## La3ZnO [Imma]
r²SCAN+rVV10 results
shear modulus: 25 GPa
Young's modulus: 67 GPa